| Formula | Space group | Functional | Result |
|---|---|---|---|
| ordered AlTe₀.₅Se₀.₅ | P6₃mc | r2SCAN+D3(BJ) | enthalpy of formation -0.6 eV per atom |
| YAl5N6 | P3m1 | DFT (PBE) | harmonic mean of the directional hole effective masses 0.934 mₑ |